Computed values

Task: estimate the PET-OMat-S (machine-learned potential) result for gold (-0.75% biaxial strain in the (001) plane).
Answer: strain-induced change in total energy 0.129 meV/atom and average in-plane stress (tensile positive) -0.171 GPa